Simulation summary

| compound | space group | system | functional | result |
|---|---|---|---|---|
| HgZn3S2Se2 | Pm | - | DFT-LDA | mean electron effective mass 0.09 electron masses |
| Ba2TlInBr5Cl | P1 | on the lattice of Sr2TlInBr5Cl | r²SCAN | lowest optical phonon at the zone centre (negative if imaginary) 22.11 cm⁻¹; mean electronic relative permittivity 3.464; long-wavelength refractive index (mean over directions) 1.861 |
| LaFBrI | R3m | - | PET-MAD-S 1.6+D3(BJ) (machine-learned potential) | bulk modulus 27 GPa |
| scandium hafnium tin carbide Sc2HfSnC | P4/mmm | - | LDA (VWN) | density of states within about 0.2 eV of the Fermi level 0.523 states/eV per atom |